Relaxed structures from a DFT study of Pt on P's site in free-standing monolayer phosphorene

They can include metastable forms and reference structures, such as a clean host or a free molecule. Learned potentials proposed many of the starting structures, and made any amorphous part.

A slab (P143Pt, charge -1), relaxed in rev-vdW-DF2:
144
Lattice="19.8523 0 0 0 27.2467 0 0 0 18" pbc="T T F"
P 19.602 26.453 7.472
P 18.043 24.935 7.905
P 16.555 26.63 7.851
P 11.609 2.705 8.021
P 14.941 2.726 7.954
P 18.211 2.73 8.021
P 14.821 25.241 7.994
P 9.912 26.813 8.049
P 13.206 26.773 7.954
P 8.298 2.705 8.088
P 6.645 4.199 8.149
P 9.952 4.195 8.087
P 13.267 4.193 8.057
P 16.569 4.256 8.051
P 8.242 25.339 8.133
P 11.539 25.295 8.05
P 5.005 2.7 8.205
P 0.079 4.145 8.191
P 3.33 4.167 8.219
P 1.673 7.192 8.226
P 4.984 7.222 8.215
P 8.294 7.248 8.18
P 14.904 7.238 8.166
P 18.222 7.208 8.193
P 11.604 7.25 8.158
P 0.027 8.694 8.239
P 6.629 8.728 8.224
P 9.948 8.74 8.209
P 13.258 8.741 8.205
P 16.573 8.711 8.214
P 14.897 11.759 8.248
P 1.644 20.823 8.233
P 4.922 20.848 8.23
P 8.232 20.797 8.226
P 11.547 20.757 8.231
P 18.188 20.822 8.218
P 13.212 22.231 8.167
P -0.001 22.325 8.211
P 3.266 22.35 8.236
P 6.595 22.315 8.207
P 9.905 22.264 8.182
P 16.488 22.258 8.184
P 4.923 25.381 8.205
P 6.606 26.847 8.151
P 3.344 26.963 8.246
P 3.315 8.697 8.25
P 1.657 11.742 8.264
P 4.962 11.746 8.263
P 18.205 11.749 8.256
P 8.275 11.756 8.253
P 11.586 11.765 8.25
P 0.007 13.239 8.277
P 3.307 13.237 8.279
P 6.613 13.241 8.273
P 16.554 13.246 8.271
P 9.926 13.253 8.266
P 13.243 13.254 8.267
P 1.643 16.28 8.277
P 4.947 16.275 8.275
P 8.252 16.274 8.274
P 11.567 16.271 8.275
P 14.883 16.279 8.276
P 18.192 16.28 8.275
P 3.296 17.771 8.269
P 6.598 17.768 8.261
P 9.909 17.762 8.266
P 13.221 17.764 8.276
P 16.537 17.774 8.265
P 19.844 17.774 8.268
P 14.865 20.737 8.252
P 1.693 2.618 8.39
P 1.522 25.817 8.645
Pt 0.206 0.404 9.403
P 16.617 0.286 9.942
P 13.281 0.36 10.047
P 14.98 1.774 10.01
P 18.253 1.763 10.033
P 11.652 1.865 10.116
P 18.163 24.635 10.129
P 9.995 0.388 10.153
P 8.361 1.884 10.196
P 9.965 4.924 10.23
P 13.266 4.902 10.209
P 16.551 4.893 10.215
P 11.567 24.595 10.206
P 14.849 24.612 10.175
P 6.703 0.416 10.261
P 5.096 1.936 10.327
P 3.357 4.928 10.331
P 6.665 4.946 10.284
P 19.85 4.888 10.319
P 1.663 6.385 10.344
P 5.006 6.436 10.331
P 8.322 6.429 10.285
P 11.623 6.403 10.256
P 14.908 6.401 10.266
P 18.201 6.391 10.303
P 9.944 9.473 10.349
P 13.246 9.469 10.345
P 6.602 23.122 10.319
P 9.915 23.105 10.28
P 13.215 23.104 10.252
P 16.499 23.12 10.283
P 19.794 23.114 10.325
P 4.945 24.62 10.337
P 8.268 24.604 10.272
P 3.431 0.493 10.384
P 0.008 9.45 10.374
P 3.32 9.455 10.381
P 6.635 9.466 10.361
P 16.554 9.454 10.353
P 1.661 10.946 10.384
P 18.208 10.947 10.373
P 4.972 10.953 10.382
P 8.286 10.963 10.37
P 11.595 10.969 10.367
P 14.905 10.955 10.364
P 3.303 14.009 10.407
P 6.61 14.007 10.402
P 9.918 14.009 10.397
P 13.234 14.013 10.398
P 16.544 14.011 10.402
P 19.849 14.01 10.406
P 1.649 15.504 10.404
P 4.956 15.503 10.403
P 8.261 15.503 10.401
P 11.573 15.502 10.401
P 14.89 15.507 10.403
P 18.197 15.506 10.403
P 13.205 18.532 10.403
P 3.293 18.574 10.385
P 6.586 18.573 10.375
P 9.895 18.553 10.386
P 16.542 18.565 10.385
P 19.837 18.577 10.384
P 11.557 20.038 10.375
P 14.86 20.033 10.393
P 1.64 20.068 10.366
P 4.938 20.073 10.361
P 8.247 20.056 10.362
P 18.185 20.074 10.359
P 3.288 23.118 10.358
P 1.702 1.858 10.528
P 1.605 24.583 10.508
